Computed values

r2SCAN predicts that Sc$_{2}$MgN in #63 has a width of hyperbolic range of 0.00 eV and a mean interband ε2 from 800 to 2500 nm of 24.

r2SCAN predicts that Zr$_{2}$CuGa$_{3}$ in #194 has a volume of 16.4 Å³/atom.